| Crystal | Symmetry | System | Theory | Result |
|---|---|---|---|---|
| GaAlAs$_{2}$(11-20) | No. 156 | 4.0 Å film | PET-MAD-S 1.6+D3(BJ) (machine-learned potential) | surface energy per unit area 0.73 J/m² |
| In$_{3}$Ga$_{5}$Al$_{2}$Sb$_{10}$ | No. 6 | - | PET-OMAD-S (machine-learned potential) | bulk modulus 47 GPa |
| Ga3Sc2AlN6 | P31m | (10-10) surface, 14.8 Å film | DFT-PBE | calculated band-gap energy 2.01 eV |
| GaAlNAs(11-20) | No. 156 | 5.4 Å film | SevenNet-0 (machine-learned potential) | surface energy per unit area 0.28 J/m² |